Computed values

monoclinic ZrO2(-111) hydroxylated to 4.5 bridged OH groups/nm², surface O atom (bonded to Zr, and to Zr of the adsorbate; accepting an H bond from O; 0.4 Å above the adsorbate-free surface's top heavy atom) beside the adsorbed product of the step O-Zr(NMe2)3* + H2O → O-Zr(NMe2)2(OH)* + HNMe2 (earlier: Zr(NMe2)4 binds at O-H and loses NMe2 as HNMe2), coverage 0.75 per nm² by r2SCAN+rVV10 (remark: the product may have lower forms) → O-Zr bond distance 2.10 Å, surface–adsorbate O–Zr bond length 1.90 Å, H···acceptor distance of the hydrogen bond accepted from O 2.08 Å